First-principles data

Within DFT (PBEsol), ScNaNb₂O₇ (C2) (remark: doubtful) is found to have a mean electron mass of 2.27 electron masses.

Within DFT-LDA, the (0001) Mg₄Cu₂Zn surface (R3̄m) (14.1 Å thick film) is found to have a density of states within about 0.2 eV of the Fermi level of 0.389 states/eV per atom.

Within AM05, Na substituting for Ca in Ca2Al2O5 (Ima2) (1 in 8) (remark: doubtful: it includes the strain energy of another functional's geometry) is found to have a substitution energy of 4.46 eV.

Within HISS, the (101̄0) Cs₂SrMnBr₆ surface (P3̄m1) (13.3 Å thick film) is found to have a net moment of 0.50 μB per atom.

Within HISS, the (100) surface of Pb3O4 (Pbam) (6.8 Å film) is found to have a calculated smallest direct gap of 3.429 eV.

LaAgInGa (F4̄3m) was studied in WC (remark: doubtful: it includes the strain energy of another functional's geometry), where its energy of formation equals -0.40 eV per atom.

Within BLYP, the (112̄0) Li₆AsSb surface (P6̄m2) (6.7 Å thick film) (remark: doubtful: it includes the strain energy of another functional's geometry) is found to have a surface energy of 0.54 J/m².

The point defect Va_{Ir}⁰ in NaIrS₂ (P3̄m1) (36 atoms per supercell) was studied in HSE06 hybrid DFT, where its calculated widest gap near the Fermi level equals 1.689 eV and its calculated gap between filled and empty levels equals 0.000 eV.